DFT results

When Sc₄Pd₂CuAl [R3̄m] is calculated with r2SCAN, the C_abs/V of a small sphere in water (400–700 nm) is 24 μm²/μm³ and the C_abs/V of a small sphere in water (700–1350 nm) is 9.4 μm²/μm³.
We ran r2SCAN on MnCoAl₂ [I4/mmm] and found that its C_abs/V of a small sphere in water (400–700 nm) is 14 μm²/μm³ and its C_abs/V of a small sphere in water (700–1350 nm) is 4.3 μm²/μm³.
We ran r2SCAN+rVV10 on ThTe₂Cl₂ [C2/m] and found that its C_abs/V of a small sphere in water (400–700 nm) is 18 μm²/μm³ and its C_abs/V of a small sphere in water (700–1350 nm) is 3.8 μm²/μm³.
We ran r2SCAN on Ba₂InAl₄Ge₃ [P4̄m2] and found that its C_abs/V of a small sphere in water (400–700 nm) is 12 μm²/μm³ and its C_abs/V of a small sphere in water (700–1350 nm) is 4.7 μm²/μm³.
We ran r2SCAN on HfTiPd₁₄ [P4/mmm] and found that its C_abs/V of a small sphere in water (400–700 nm) is 13 μm²/μm³ and its C_abs/V of a small sphere in water (700–1350 nm) is 4.2 μm²/μm³.
We ran r2SCAN on Rh₄ZnGe₂ [P4/mmm] and found that its C_abs/V of a small sphere in water (400–700 nm) is 17 μm²/μm³ and its C_abs/V of a small sphere in water (700–1350 nm) is 7.4 μm²/μm³.
When NbVAl2 [P4/mmm] is calculated with r2SCAN, the C_abs/V of a small sphere in water (400–700 nm) is 16 μm²/μm³ and the C_abs/V of a small sphere in water (700–1350 nm) is 4.1 μm²/μm³.
When Ce₂UOs₃ [R3̄m] is calculated with r2SCAN, the C_abs/V of a small sphere in water (400–700 nm) is 8.0 μm²/μm³ and the C_abs/V of a small sphere in water (700–1350 nm) is 3.6 μm²/μm³.
When Y₂ScIr₄Ga₃ [P4̄m2] is calculated with r2SCAN, the C_abs/V of a small sphere in water (400–700 nm) is 14 μm²/μm³ and the C_abs/V of a small sphere in water (700–1350 nm) is 5.9 μm²/μm³.
When Sc8RhIn3 [P63mc] is calculated with r2SCAN, the C_abs/V of a small sphere in water (400–700 nm) is 18 μm²/μm³ and the C_abs/V of a small sphere in water (700–1350 nm) is 4.6 μm²/μm³.
We ran r2SCAN on Sr₂AlGe₃ [Fmmm] and found that its C_abs/V of a small sphere in water (400–700 nm) is 16 μm²/μm³ and its C_abs/V of a small sphere in water (700–1350 nm) is 9.0 μm²/μm³.
We ran r2SCAN on HfTi₅Mn₄ [P4/mmm] and found that its C_abs/V of a small sphere in water (400–700 nm) is 12 μm²/μm³ and its C_abs/V of a small sphere in water (700–1350 nm) is 5.8 μm²/μm³.
We ran r2SCAN on La₄Mg₇Ge₆ [C2/m] and found that its C_abs/V of a small sphere in water (400–700 nm) is 12 μm²/μm³ and its C_abs/V of a small sphere in water (700–1350 nm) is 4.0 μm²/μm³.
We ran r2SCAN on LaIrSn [Pnma] and found that its C_abs/V of a small sphere in water (400–700 nm) is 15 μm²/μm³ and its C_abs/V of a small sphere in water (700–1350 nm) is 5.9 μm²/μm³.
When La₃SbAs₂ [Immm] is calculated with r2SCAN+rVV10, the C_abs/V of a small sphere in water (400–700 nm) is 11 μm²/μm³ and the C_abs/V of a small sphere in water (700–1350 nm) is 4.7 μm²/μm³.
When V-phase Sc₂AlSi₂ is calculated with r2SCAN, the C_abs/V of a small sphere in water (400–700 nm) is 11 μm²/μm³ and the C_abs/V of a small sphere in water (700–1350 nm) is 4.8 μm²/μm³.
When Co₃Pt [Pmmn] is calculated with r2SCAN, the C_abs/V of a small sphere in water (400–700 nm) is 10 μm²/μm³ and the C_abs/V of a small sphere in water (700–1350 nm) is 3.4 μm²/μm³.
When La₂CuAl₂ [C2/m] is calculated with r2SCAN, the C_abs/V of a small sphere in water (400–700 nm) is 16 μm²/μm³ and the C_abs/V of a small sphere in water (700–1350 nm) is 4.7 μm²/μm³.
When Ca₂Pt₅Au₅ [Pmmm] is calculated with r2SCAN, the C_abs/V of a small sphere in water (400–700 nm) is 17 μm²/μm³ and the C_abs/V of a small sphere in water (700–1350 nm) is 4.4 μm²/μm³.
We ran r2SCAN on NaYB₁₂ [Fm3̄m] and found that its C_abs/V of a small sphere in water (400–700 nm) is 4.2 μm²/μm³ and its C_abs/V of a small sphere in water (700–1350 nm) is 0.17 μm²/μm³.
When MnCo₅Ga₂ [I4/mmm] is calculated with r2SCAN, the C_abs/V of a small sphere in water (400–700 nm) is 17 μm²/μm³ and the C_abs/V of a small sphere in water (700–1350 nm) is 4.8 μm²/μm³.
We ran r2SCAN on Ta₆Mo₂Os [C2/m] and found that its C_abs/V of a small sphere in water (400–700 nm) is 9.6 μm²/μm³ and its C_abs/V of a small sphere in water (700–1350 nm) is 4.5 μm²/μm³.
We ran r2SCAN on Ti₃Co₄Sn [P4/mmm] and found that its C_abs/V of a small sphere in water (400–700 nm) is 7.6 μm²/μm³ and its C_abs/V of a small sphere in water (700–1350 nm) is 3.0 μm²/μm³.
We ran r2SCAN on Sc₂MnGe₂ [P4/mbm] and found that its C_abs/V of a small sphere in water (400–700 nm) is 15 μm²/μm³ and its C_abs/V of a small sphere in water (700–1350 nm) is 7.1 μm²/μm³.